When the ordered CdTe0.25S0.75 (11-20) surface [No. 160] is calculated with r2SCAN meta-GGA, the E_surf is 0.33 J/m².
When the Ag4 Na3 Sb4 (013) surface [No. 71] is calculated with r²SCAN+rVV10, the E_surf is 0.59 J/m².
When the S3 Tm4 (201) surface [No. 65] is calculated with r2SCAN meta-GGA, the E_surf is 0.78 J/m².
We ran r²SCAN+rVV10 on the Ba2 F10 Zn3 (20-1) surface [No. 12] and found that its E_surf is 0.77 J/m².
When the (010) surface of Hf3Sn [Cmcm] is calculated with r2SCAN meta-GGA, the E_surf is 1.57 J/m².
When the (0001) surface of Sc3MgNi4 [R-3m] (no spin) is calculated with r2SCAN meta-GGA, the E_surf is 1.50 J/m².
When the Ga1 Ir1 Li2 (110) surface [No. 216] is calculated with r2SCAN meta-GGA, the E_surf is 1.16 J/m².
We ran r2SCAN meta-GGA on the La3 N6 Ta2 (101) surface [No. 139] and found that its E_surf is 1.33 J/m².